gas-phase reaction cyclo[C(CCH)CHCHCHCHCH] → cyclo[C(CCH)CHCHCCHCH] + H | ωB97M(2)//PBE0-D3(BJ) (remark: not checked against measurements) | Δ$_{r}$H(298 K) 476.5 kJ/mol
underdense amorphous InGaZnO$_{4}$ of density 4.75 g/cm³, Ga atom (bonded to 4 O at 1.81 to 1.91 Å) (the highest in coupling of 3 such), undefected host, quenched structure no. 6 | r2SCAN (remark: such values missed their lab check; a learned potential made the glass) | ⁷¹Ga quadrupolar coupling constant C_Q 17.9 MHz | quadrupolar asymmetry parameter η$_{Q}$ 0.73
bare Cu(100) surface, ordered monolayer of the phosphonic acid C4H11O3P (R-PO(OH)2 → RPO3H* + ½ H2, R = butyl), grafting density 3.94 molecules/nm², 1 per simulation cell | r2SCAN+rVV10 on rev-vdW-DF2 geometries (remark: this kind of calculation missed its lab check; such changes were mostly too negative) | work-function modification Δϕ due to the coating -1.34 eV
an isolated pair of neutral H and Bi atoms, lowest electronic state found, head-on collision, by centre-of-mass energy | scalar-relativistic r2SCAN (remark: not checked against measurements; lacks spin-orbit coupling, which matters here) | internuclear separation at closest approach for E = 1 eV 1.282 angstrom | internuclear separation at closest approach for E = 3 eV 1.197 angstrom | internuclear separation at closest approach for E = 10 eV 1.027 angstrom | internuclear separation at closest approach for E = 30 eV 0.816 angstrom | internuclear separation at closest approach for E = 100 eV 0.574 angstrom
gas-phase DEA reaction C$_{3}$F$_{6}$ + e⁻ → CF$_{3}$CCF$_{2}$ + F⁻, parent molecule: hexafluoropropene | B2GP-PLYP-D3(BJ)//ωB97X-D3(BJ) (remark: not checked against measurements) | 0 K thermochemical limit for the reaction 1.69 eV
first intermediate in the aqueous cleavage of the Si-O bond of SiF3-OSiH3 (a cluster model of SiO2) by acid hydrolysis with H3O⁺, 3 further explicit waters, etchant at 1 mol/L, associative path; at this point: adduct | B3LYP-D4/C-PCM | Si–O(leaving group) distance 1.630 angstrom
reaction Ru(EtCp)2* + O* → Ru(cyclo[C(CHCH3)CHCHCHCH])(EtCp)* + OH* on Ru(10-11) | RPBE//rev-vdW-DF2 (remark: this method puts whole depositions too far uphill) | energy of reaction with all species adsorbed separately -1.00 eV
an N vacancy near the interface of pseudomorphic Al0.25Ga0.75N on GaN(0001), 6.2 Å into the GaN from interface 2, the N face, (000-1), of GaN against Al0.25Ga0.75N, at a site bonded to 4 Ga | HSE06 (remark: one site in one model) | net spin moment of the cell at charge +2 1 Bohr magnetons | shortest Ga-Ga distance across the vacancy in charge state +2 3.51 angstrom | maximum on-site spin moment from Hirshfeld partitioning, on Ga, charge state +2 0.15 Bohr magnetons
reaction SiH3OCH(CH2N(CH3)2)(CH3)* → dmap* + SiH3* on Ni/Si-terminated NiSi(010) (axes b < a < c), dmap: 1-dimethylamino-2-propoxide | r2SCAN+rVV10//rev-vdW-DF2 (remark: the same calculation in rev-vdW-DF2 missed its lab check; the saddle has no imaginary mode on a rigid slab; the barrier may be too low, as DFT didn't follow the whole path; it probably has a faster way to split) | forward activation barrier from the adsorbed reactant 0.06 eV | transition-state energy relative to the gas-phase reactant -1.95 eV
gaseous RuCp⁻, quintet, anion of: (cyclopentadienyl)ruthenium | r2SCAN-D4//ωB97X-D3(BJ) (remark: the singlet is spin-contaminated, so the true gap may differ much; a ground state's spin is unsure) | electronic energy of the singlet state with respect to the quintet state 0.30 eV
hydroxylated m-HfO$_{2}$($\bar{1}$11) with 2.3 terminal and 2.3 bridging OH groups per nm², band of the skeletal bend at Hf bonded to five O (mixed with the Hf-O stretch of O bonded to C and two Hf; the lower in wavenumber of 2 such; 2 modes per cell) at the reacting site after the step O-H* + Hf(OMe)4 → O-Hf(OMe)3* + MeOH, 1.3 nm² surface cell | r2SCAN+rVV10 (remark: not checked against measurements; the product may have lower forms; less sure, as it couples to atoms that were held) | out-of-plane IR intensity per cell 16 km/mol
silicon–scandium neutral-atom pair in isolation, lowest electronic state found, relative to the separated-atom limit | scalar-relativistic Hartree-Fock (remark: not checked against measurements) | interaction energy at a separation of 0.15 Å 10330.2 eV | interaction energy at a separation of 0.2 Å 5918.4 eV | interaction energy at a separation of 0.25 Å 3743.9 eV | interaction energy at a separation of 0.3 Å 2572.9 eV | interaction energy at a separation of 0.35 Å 1800.5 eV | interaction energy at a separation of 0.4 Å 1265.9 eV
Ge in Fd$\bar{3}$m, ISF lying in the (111) plane, stretched by 3% perpendicular to the plane, with the work term for that constant stress included | r2SCAN | dilatation normal to the fault plane 0.019 angstrom
the gas-phase dissociative electron attachment e⁻ + AlFBr2 → AlBr2 + F⁻ | r2SCAN-D4//ωB97X-D3(BJ) (remark: not checked against measurements) | 0 K thermochemical limit for the reaction 3.10 eV
O⁻ + PH⁺ ion-pair channel of gas-phase P(O)H under electron impact | r2SCAN-D4//ωB97X-D3(BJ) (remark: not checked against measurements) | 0 K thermochemical limit for the reaction 14.57 eV
wurtzite AlN with Y on 16.7% of the cation sites, (0001) film at +2% biaxial strain, one quasi-random Al40Y8N48 cell, uniform polarization reversal through the layered hexagonal structure | r2SCAN+rVV10 (remark: not checked against measurements) | energy barrier for polarization reversal 277.3 meV per formula unit | relative energy of the reversed state (initial state = 0, dopants not redistributed) 3.1 meV per formula unit
the transition state in the aqueous cleavage of the Ge-H bond of GeH3-H by HF2⁻, 3 further explicit waters, etchant at 1 mol/L, direct path with no adduct; at this point: Ge-F forms, Ge-H breaks and H transfer | B3LYP-D4/C-PCM | Ge–H(leaving group) distance 1.887 angstrom | absolute value of the imaginary frequency 577 cm-1 | incipient Ge–F bond length 1.967 angstrom | ∠(forming bond, bond to LG) 177 deg
Ga$_{2}$O$_{3}$ in C2/m, isostructural with β-Ga2O3, a > c > b, 104° between a and c, [10$\bar{1}$] tensile strain under uniaxial stress conditions | PBEsol (remark: the same calculation in r2SCAN missed its lab check; in r2SCAN an instability sets in before the peak) | ideal tensile strength (ITS, first local maximum in true stress) 14.3 GPa
YCu2Si2 in I4/mmm | TASK (remark: not checked against measurements) | Sharvin conductance per unit area through the (001) plane 0.457 ×10¹⁵ S/m² | Sharvin conductance per unit area through the (100) plane 0.447 ×10¹⁵ S/m² | Sharvin conductance per unit area through the (110) plane 0.418 ×10¹⁵ S/m² | Sharvin conductance per unit area through the (101) plane 0.452 ×10¹⁵ S/m² | Sharvin conductance per unit area through the (111) plane 0.427 ×10¹⁵ S/m² | average Sharvin conductance per unit area over all plane orientations 0.451 ×10¹⁵ S/m²
alpha-TeO2 in P41212, interstitial Cu | r2SCAN with HSE06 band edges (remark: a lower state may be missing; less sure for a partly filled d or f shell; a charge may not be stable; the carriers may be the host's own; the host's gap may be too narrow) | E(3+/2+) - E$_{VBM}$ 0.27 eV | E$_{CBM}$ - E(3+/2+) 3.89 eV
reaction cyclo[CH2CH2CH2CH2CH]* → cyclo[CH2CH2CH2CHCH]* + H* on Si-terminated TiSi(210) (axes b < c < a) | optB88-vdW//rev-vdW-DF2 (remark: the same calculation in rev-vdW-DF2 missed its lab check) | forward activation barrier from the adsorbed reactant 0.55 eV
CF$_{3}$CHFCHF$_{2}$ → CF$_{3}$CHFCHF + F (gas phase), parent molecule: 1,1,1,2,3,3-hexafluoropropane | CCSD(T)//ωB97X-D3(BJ) (remark: not checked against measurements) | 0 K bond dissociation energy 5.00 eV
amorphous In-Ga-Zn-O (In:Ga:Zn = 4:2:3), O atom (neighbours In at 2.11 Å (which has 5 O), In at 2.14 Å (6 O), In at 2.18 Å (5 O); 2.56 Å from the defect) at an O vacancy (charge +2; the missing O was bonded to 1 In, 2 Ga and 1 Zn; nearest metals In at 2.2 Å, Ga at 2.2 Å, Ga at 2.4 Å, Zn at 3.1 Å and Ga at 3.2 Å) | LAK ΔSCF on r2SCAN geometries (remark: not checked against measurements; a learned potential made the glass; the structure isn't a minimum in HSE06; without the cell's charged background, about 0.2 eV higher per unit of positive charge) | core-electron binding energy shift ΔCEBE of O 1s from the O mean in the defect-free film 0.14 eV
amorphous In-Ga-Zn-O (In:Ga:Zn = 1:3:6), O atom (bonded to 1 Ga and 2 Zn; 3.70 Å from the defect) at an O vacancy (charge +2; the missing O was bonded to 1 In and 2 Zn; nearest metals In at 2.1 Å, Zn at 2.3 Å, Zn at 3.0 Å, Ga at 3.3 Å and Zn at 3.4 Å) | r2SCAN (remark: such values missed their lab check; a learned potential made the glass) | nuclear quadrupole coupling constant C_Q of ¹⁷O 6.56 MHz | quadrupolar asymmetry parameter η$_{Q}$ 0.28